First-principles data

We ran r²SCAN on TmPt2Sn (P63/mmc) and found that its principal component of the electric field gradient at the platinum site is -13.2 ×10²¹ V/m² and its Pt-site field-gradient asymmetry parameter is 0.00.
We ran r²SCAN on Ga₈PtPd₂ (C2/m, No. 12) and found that its principal component of the electric field gradient at the platinum site is 4.45 ×10²¹ V/m² and its Pt-site field-gradient asymmetry parameter is 0.02.
When AlCaSr₂ (P4mm, No. 99) is calculated with r²SCAN, the principal component of the electric field gradient at the calcium site is 0.41 ×10²¹ V/m², the Ca quadrupolar coupling magnitude is 0.403 MHz, the highest nuclear quadrupole resonance frequency of calcium is 0.086 MHz, the principal component of the electric field gradient at the aluminum site is -1.23 ×10²¹ V/m², the Al quadrupolar coupling magnitude is 4.36 MHz and the highest nuclear quadrupole resonance frequency of aluminum is 1.31 MHz.
When GaLaCa (Cmcm, No. 63) is calculated with r²SCAN, the principal component of the electric field gradient at the calcium site is -1.41 ×10²¹ V/m², the Ca-site field-gradient asymmetry parameter is 0.11, the Ca quadrupolar coupling magnitude is 1.39 MHz, the highest nuclear quadrupole resonance frequency of calcium is 0.298 MHz, the principal component of the electric field gradient at the lanthanum site is 9.40 ×10²¹ V/m² and the La-site field-gradient asymmetry parameter is 0.09.